Simulation summary

formula, space group, method, average distance between Cs and its 12 nearest neighbours [Å]
Cs2RbK3TeS2Se3, P1, hybrid DFT (HSE06), 4.086